Simulation summary

ordered RbCd0.5Zn0.5HTe in Pna2_1, #33 by an optimally tuned hybrid with spin-orbit coupling → calculated VBM–CBM gap 3.27 eV
Sb2Ti in C2/m, #12 by DFT-PBEsol → E_f -0.35 eV atom⁻¹